Calculated properties

1. cesium strontium indium telluride CsSrInTe3 in #63: DFT-PBE ΔHf -1.06 eV atom⁻¹
2. lithium tin silicide Li9Sn2Si in #164: DFT-r2SCAN ΔHf -0.37 eV atom⁻¹
3. alpha-KHF2 in #140: DFT-PBE ΔHf -2.28 eV atom⁻¹ [experimental value: formation enthalpy = -927.7 kJ/mol (298.15 K)]
4. zirconium iron hydride ZrFeH4 in #36: DFT-r2SCAN ΔHf -0.28 eV atom⁻¹
5. LiAlVO3 in C2/m: DFT-r2SCAN ΔHf -2.70 eV atom⁻¹
6. RbIn2Sn2As5 in P-4m2: DFT-r2SCAN ΔHf -0.26 eV atom⁻¹
7. thallium bismuth fluoride TlBiF4 in #141: DFT-r2SCAN ΔHf -2.33 eV atom⁻¹
8. potassium copper aluminum carbide K2CuAlC6 in #74: DFT-r2SCAN ΔHf 0.27 eV atom⁻¹
9. zinc indium gallium sulfide ZnInGaS4 in #160: r²SCAN+rVV10 ΔHf -0.79 eV atom⁻¹
10. sodium copper indium iodide NaCu2InI6 in #146: r²SCAN+rVV10 ΔHf -0.59 eV atom⁻¹
11. scandium cobalt nickel antimonide Sc3CoNi2Sb3 in #156: DFT-r2SCAN ΔHf -0.86 eV atom⁻¹
12. HgFeOF2 in I4122: r²SCAN+U ΔHf -1.84 eV atom⁻¹
13. lutetium aluminum selenide LuAl3Se6 in #163: r²SCAN+rVV10 ΔHf -1.24 eV atom⁻¹
14. chromium sulfide CrS2 in #13: DFT-PBE ΔHf -0.57 eV atom⁻¹
15. chalcopyrite AgInS2: DFT-r2SCAN ΔHf -0.58 eV atom⁻¹
16. potassium magnesium zinc arsenide KMg2Zn2As3 in #166: r²SCAN+rVV10 ΔHf -0.63 eV atom⁻¹